Calculations on interstitial O near the interface of amorphous Al2O3 on β-Ga2O3(-201) (4.2 Å into the β-Ga2O3 from interface 1, bonded to 2 O at charge +2, bonded to 3 Ga at charge -2) with HSE (remark: one site in one model; its depth differs with its charge; this method missed its lab check) yield an ε(+2/+1) above the β-Ga2O3 valence band maximum of 0.70 eV, a transition level below conduction band of β-Ga2O3 (+2/+1) of 3.50 eV, an Et − Ev (+2/+1), a-Al2O3 of 0.01 eV, a depth of the (+2/+1) defect level below the conduction band edge of amorphous Al2O3 of 5.43 eV, an ε(+1/0) above the β-Ga2O3 valence band maximum of 1.44 eV and a transition level below conduction band of β-Ga2O3 (+1/0) of 2.76 eV.

Calculations on H interstitial in the interfacial region of amorphous SiO2 on the (010) surface of β-Ga2O3 (3.4 Å into the amorphous SiO2 from interface 1, bonded to 1 O at charge +1, bonded to 1 Si at charge -1) with TASK (remark: one site in one model; its depth differs with its charge; the same calculation in HSE06 missed its lab check) yield an ε(+1/-1) above the β-Ga2O3 valence band maximum of 3.53 eV.